Simulation summary

PBEsol run on LaRuFeP2 [I-4m2] finished: mean atomic volume = 16 Å^3/atom
HSE06 run on CsRb2LaF6 [C2/m], (010) surface, 7.0 Å film finished: valence band maximum below the vacuum level = 7.9 eV
r²SCAN run on CsBrF6 [R-3m], (11-20) surface, 14.4 Å film finished: electron affinity (EA) = 4.3 eV
r²SCAN run on Bi₄Sc₅Te [I4/m, no. 87], (110) slab, 13.2 Å thick finished: surface formation energy = 0.8 J/m²
PBEsol+DMFT run on NaRuPb2O6 [P21/c], (001) surface, 12.1 Å film finished: long-time d-shell moment in the paramagnet (maximum over sites) = 1.313 μB, largest instantaneous d-electron local moment = 1.979 μB
HSE06 run on BaMgBiF [P4/nmm], (100) surface, 7.0 Å film finished: electron affinity (EA) = 2.6 eV
HSE06 run on Re₂Mo₂S₅Te₃ [Pm, no. 6], Cl_S center (site 4 of 5), 1 out of 10 finished: mean density of states in a window of roughly ±0.4 eV centred on E_F = 0.273 states/eV per atom
SCAN+rVV10 run on HfZrSi2C4 [P3m1] finished: mean atomic volume = 13 Å^3/atom
HSE06 run on RuMoGe, slab cut parallel to the (112̄0) plane, ≈8-Å-thick layer, indices in the ordered crystal's lattice basis finished: mean density of states in a window of roughly ±0.2 eV centred on E_F = 0.664 states/eV per atom
r²SCAN run on Ni₃PdTi₂ZrP₄ [Pm, no. 6] finished: formation energy = -1.0 eV atom⁻¹
PBEsol run on MgFePd6 [P4/mmm], In substituting for Mg, 1 in 4 finished: unit-cell parameter a = 3.871 Å, length of lattice vector c = 7.749 Å, average nearest-neighbor distance at the 12-coordinate dopant site = 2.786 Å, ΔV_atom/V_atom = 0.673 %
r²SCAN run on H2NiSeO5 [C2/c] finished: strong-absorption edge at α = 10 × 10⁴ cm⁻¹ = 4.507 eV, reflectance at 589 nm = 9.762 %, real part of the complex refractive index at 589 nm = 1.909, k at 589 nm = 0.000, real part of the complex refractive index at 193 nm = 1.839, k at 193 nm = 0.496